Calculated properties

[DFT-PBEsol] V3S5 (P-1), W substituting for V (site 2 of 4), 1 in 12: lattice constant a = 5.546 Å, b-axis length = 6.668 Å, c = 7.752 Å, mean distance between the dopant and its 6 nearest neighbours = 2.413 Å, ΔV/V (per-atom volumes) = 0.810 %